Calculations on TaTi2MoP4 (space group Pmm2) with DFT (PBEsol) yield a K_0 of 178 GPa.

Calculations on GeSi₂C₂Sn (space group P3m1) with PET-MAD-S 1.6 (machine-learned potential) yield a K_0 of 125 GPa.